First-principles data

Q: What does GLLB-SC give for Bi4S4I3Cl (space group Pm)?
A: The directional harmonic mean hole mass ⟨1/mh*⟩⁻¹ is 0.993 m0.

Q: What does PBE+D3(BJ) give for a 2D sheet of CdI2-type SnSe2 (4 ML)?
A: The directional harmonic mean hole mass ⟨1/mh*⟩⁻¹ is 1.112 m0.

Task: estimate the PW91 result for Sr6AlInN6 (space group P-6) (remark: doubtful).
Answer: directional harmonic mean hole mass ⟨1/mh*⟩⁻¹ 1.612 m0

Task: estimate the rVV10 result for SnGe3I8 (space group R-3m) (remark: doubtful).
Answer: directional harmonic mean hole mass ⟨1/mh*⟩⁻¹ 1.170 m0

Task: estimate the optB88-vdW result for InGaAl2O6 (space group P1) (remark: doubtful).
Answer: directional harmonic mean hole mass ⟨1/mh*⟩⁻¹ 4.767 m0

Task: estimate the GGA-PBEsol result for Sr2HfZrO6 (space group I4/m).
Answer: directional harmonic mean hole mass ⟨1/mh*⟩⁻¹ 2.308 m0

Q: What does r2SCAN+D3(BJ)-ATM give for Y2TaNbO8 (space group C2)?
A: The directional harmonic mean hole mass ⟨1/mh*⟩⁻¹ is 1.825 m0, the highest zone-center phonon frequency of the computed cell is 820.0 cm-1 and the energy of mixing ΔE_mix (reference states: YTaO4 and YNbO4, both in space group C2/c) is 0.359 meV/atom.

Task: estimate the AM05 result for SnGe2Si5 (space group Cm).
Answer: directional harmonic mean hole mass ⟨1/mh*⟩⁻¹ 0.147 m0 and energy of mixing ΔE_mix (reference states: Sn3Si5 and Ge3Si5, both in space group Cm) 16.73 meV/atom